Computed values

| Crystal | Space group | Functional | Remark | Mixing enthalpy with respect to P1 Au2HPS4 and P1 Na2HPS4 [meV per atom] |
|---|---|---|---|---|
| AuHNaPS4 | P1 | HSE06 | doubtful: the cell and its end members may not have kept one structure | 0.303 |